DFT results

amorphous InGaZnO4 (cooled at 3 K/ps), Ga atom (with a share of the trapped electrons; neighbours O at 1.87, 1.87 and 1.92 Å; nearest metal In at 2.61 Å; 1.47 Å from the defect) at an O vacancy (charge 0; the missing O was bonded to 1 In, 1 Ga and 1 Zn; nearest metals Ga at 1.5 Å, Zn at 1.8 Å, In at 1.8 Å, In at 3.4 Å and Zn at 3.4 Å) / HSE06 on r2SCAN geometries (remark: such values missed their lab check; a learned potential made the glass) / ⁷¹Ga C_Q: -21.1 MHz / quadrupolar asymmetry parameter η$_Q$: 0.18